crystal & case & method & r(Pt-P) (center to ligand) [angstrom] & smallest ∠(P–Pt–P) [degrees] & maximum P-Pt-P angle [degrees] \\
\hline
gaseous Pt(PF3)3⁻ & doublet, anion of: tris(trifluorophosphine)platinum & ωB97X-D3(BJ) & 2.166 & 119 & 120 \\